Rb₃WS₄ (rubidium tungsten sulfide) in I4̄3m, no. 217 | MS-B86bl | electronic density of states near the Fermi level (within about 0.4 eV) 0.606 states/eV per atom
Al₂Ga₂N₂PAs in Fmm2, no. 42 | r²SCAN+SOC | electronic density of states near the Fermi level (within about 0.4 eV) 0.109 states/eV per atom | enthalpy of mixing ΔH_mix from the I4̄2m end members Ga₄N₂PAs and Al₄N₂PAs -6.317 meV/atom
Fe2Pd4CuPt in Cmmm | DFT-r2SCAN | electronic density of states near the Fermi level (within about 0.4 eV) 0.592 states/eV per atom | spin polarisation near the Fermi level -38.50 % | maximum phonon frequency at Γ (simulation cell) 238.2 cm⁻¹ | maximum atom-resolved spin moment 3.543 μ_B | enthalpy of mixing ΔH_mix from the I4/mmm end members FePd₂Cu and FePd₂Pt 9.159 meV/atom
HfMo₄Se₁₀ (hafnium molybdenum selenide) in P3̄m1, no. 164 | optB86b-vdW | electronic density of states near the Fermi level (within about 0.4 eV) 0.582 states/eV per atom
Y₃PS₂ in P3̄m1, no. 164 | DFT (LDA) | electronic density of states near the Fermi level (within about 0.4 eV) 0.375 states/eV per atom
MnP-type PtGe | rMS-RPBEl | electronic density of states near the Fermi level (within about 0.4 eV) 0.267 states/eV per atom
intermetallic Mg₆NbV₂Pb₃ in C2/m, no. 12 | r²SCAN+SOC | electronic density of states near the Fermi level (within about 0.4 eV) 0.400 states/eV per atom | maximum atom-resolved spin moment 2.534 μ_B | highest atom-resolved orbital moment m_L in absolute value 0.040 μ_B
half-Heusler ErPdBi | LDA+U (remark: doubtful) | electronic density of states near the Fermi level (within about 0.4 eV) 1.438 states/eV per atom | spin polarisation near the Fermi level -94.20 %
Cd₂SnPbSb₄ (cadmium tin lead antimonide) in I4̄, no. 82 | DFT-PBEsol | electronic density of states near the Fermi level (within about 0.4 eV) 0.148 states/eV per atom | maximum phonon frequency at Γ (simulation cell) 172.7 cm⁻¹ | enthalpy of mixing ΔH_mix from the I4̄2d end members CdSnSb₂ and CdPbSb₂ 0.179 meV/atom
La3Bi6SbAs2 in C2/m, -0.5% biaxial strain in the (010) plane | r²SCAN+SOC | electronic density of states near the Fermi level (within about 0.4 eV) 0.581 states/eV per atom
intermetallic Zr₂Co in I4/mcm, no. 140 | DFT-r2SCAN | electronic density of states near the Fermi level (within about 0.4 eV) 1.023 states/eV per atom
In2Al5N4As3 in Cm | DFT-r2SCAN | electronic density of states near the Fermi level (within about 0.4 eV) 0.074 states/eV per atom
intermetallic VW in Pm3̄m, no. 221 | WC | electronic density of states near the Fermi level (within about 0.4 eV) 0.872 states/eV per atom
TaS2 in Cm | DFT (LDA) | electronic density of states near the Fermi level (within about 0.4 eV) 0.637 states/eV per atom
TaVCu6Zn4 in I4/mmm, at 15 GPa | DFT-PBEsol | electronic density of states near the Fermi level (within about 0.4 eV) 0.453 states/eV per atom
La4Cu2LiZnSi4 in Imm2 | DFT (LDA) | electronic density of states near the Fermi level (within about 0.4 eV) 0.614 states/eV per atom
TaWB2 in C2 | rev-vdW-DF2 | electronic density of states near the Fermi level (within about 0.4 eV) 0.332 states/eV per atom
intermetallic La₃FeNiAu₂ in Cm, no. 8 | rev-vdW-DF2 (remark: not the ground state) | electronic density of states near the Fermi level (within about 0.4 eV) 0.948 states/eV per atom | spin polarisation near the Fermi level -25.13 % | maximum atom-resolved spin moment 1.774 μ_B
intermetallic CoNiCuSn in Pmmm, no. 47 | DFT-r2SCAN | electronic density of states near the Fermi level (within about 0.4 eV) 0.788 states/eV per atom | maximum phonon frequency at Γ (simulation cell) 272.9 cm⁻¹ | enthalpy of mixing ΔH_mix from the P4/mmm end members Ni₂CuSn and Co₂CuSn 46.74 meV/atom
D019 WIr₃ | DFT-HSE06 | electronic density of states near the Fermi level (within about 0.4 eV) 0.409 states/eV per atom
Pt₄AlGa₃Ge₄ (platinum aluminum gallium germanide) in P4̄3m, no. 215 | DFT-HSE06 | electronic density of states near the Fermi level (within about 0.4 eV) 0.256 states/eV per atom
NbSi₅C₄Ge₂ in P3m1, no. 156 | HSEsol | electronic density of states near the Fermi level (within about 0.4 eV) 0.236 states/eV per atom
intermetallic MnCu in P4/mmm, no. 123 | OFR2 | electronic density of states near the Fermi level (within about 0.4 eV) 0.619 states/eV per atom | maximum atom-resolved spin moment 3.428 μ_B
intermetallic CaMgSc₄In₆ in C2/m, no. 12 | DFT-HSE06 | electronic density of states near the Fermi level (within about 0.4 eV) 0.519 states/eV per atom | maximum phonon frequency at Γ (simulation cell) 246.8 cm⁻¹ | enthalpy of mixing ΔH_mix from the Cmmm end members MgSc₂In₃ and CaSc₂In₃ 14.17 meV/atom